Computed values

Ruddlesden-Popper Ba2SnO4 (I4/mmm), Nb substituting for Sn, 1 in 5
functional: r²SCAN+D3(BJ)-ATM
total spin moment per cell: 1 Bohr magnetons
largest atomic spin magnetic moment: 0.534 Bohr magnetons

Pd5AuAg2 (Pbam), neutral Ag vacancy, 32-atom cell, from the pure elements
functional: r²SCAN+SOC
remark: doubtful: it includes the strain energy of another functional's geometry
ΔEf: 1.55 eV

ScIn2N3 (#156), neutral Sc antisite on the In site (Sc_In) (site 1 of 2), 24-atom cell, chemical potentials of the pure elements
functional: PET-OMat-S (machine-learned potential)
ΔEf: -3.39 eV

spinel Mg2GeO4, Si-for-Ge substitution (Si_Ge), sublattice concentration 1/8
functional: HISS
theoretical largest energy gap near the Fermi level: 6.541 eV
theoretical gap between the highest occupied and lowest unoccupied levels: 6.541 eV
experiment: Mg2GeO4 (spinel, Fd-3m): optical gap = 5.1 eV (film, spectroscopic ellipsometry)

Ga6Al2P3As5 (#6), neutral Al antisite on the P site (Al_P) (site 1 of 3), 32-atom supercell
functional: PBEsol
remark: doubtful
total spin moment per cell: 0.151 Bohr magnetons
largest atomic spin magnetic moment: 0.023 Bohr magnetons

C11b Cr2Al (I4/mmm), Ni substituting for Cr, 1 in 18
functional: optB88-vdW
D(E) averaged from about 0.4 eV below to about 0.4 eV above EF: 0.733 states/eV per atom

Hf5In3 (#193)
functional: r2SCAN
D(E) averaged from about 0.4 eV below to about 0.4 eV above EF: 0.759 states/eV per atom

SnGe2Si3C2 (#8)
functional: MACE-MPA-0 (machine-learned potential)
remark: doubtful: it relaxed to a cell whose proportions differ from the given one's by over 8%
Voigt–Reuss–Hill shear modulus: 29.30 GPa
VRH Young's modulus: 79.85 GPa
maximum zone-centre vibrational frequency of the computational cell: 536.9 cm⁻¹
mixing enthalpy with respect to Pmm2 Ge3Si3C2 and Pmm2 Sn3Si3C2: 18.21 meV/atom
Poisson's ratio (Voigt–Reuss–Hill average): 0.363
Vickers hardness (empirical model): 4.424 GPa